compound & symmetry & system & functional & remark & result \\
\hline
I$_5$InPb$_2$ & Fmmm, #69 & neutral I-on-Pb antisite (site 2 of 2), 32-atom cell, chemical potentials of the pure elements & r2SCAN+SOC & doubtful: it includes the strain energy of another functional's geometry & E$_{form}$ 2.92 eV \\
chromium antimony triselenide (CrSbSe$_3$) & Pnma, #62 & Ti incorporated on the Cr sublattice, on 1 of 8 sublattice sites & DFT-HSE06 & doubtful: it includes the strain energy of another functional's geometry & energy of substitution -1.10 eV \\
Bi$_2$SSc$_2$Sr$_2$ (100) surface & I4/mmm, #139 & film 7.3 angstroms in thickness & DFT-PBEsol & - & surface energy per unit area 0.70 J m-2 \\
Ge$_6$MoTi$_2$ & C222, #21 & Nb incorporated on the Ti sublattice, on 1 of 8 sublattice sites & MACE-MPA-0 (machine-learned potential) & - & energy of substitution 0.26 eV \\
Al$_4$InPSb$_4$ (100) surface & I-4, #82 & film 19.2 angstroms in thickness & DFT-r2SCAN & - & EA 4.36 eV \\
Ag$_3$CrS$_4$ & I-42m, #121 & - & DFT-HSE06 & - & max. atomic spin moment m$_s$ 2.012 Bohr magnetons \\
TiCu2Al4 & R3m & (11-20) surface, 5.6 Å film & SG4 & - & work function 3.96 eV \\
AgMgSe$_4$Zn$_2$ & I-42m, #121 & Au incorporated on the Zn sublattice, on 1 of 8 sublattice sites & optB88-vdW & - & density of states within about 0.4 eV of the Fermi energy 0.524 states/eV per atom \\